According to PBEsol, Y3Mg2In (P4/mmm, #123) has a V/N of 26 Å³/atom.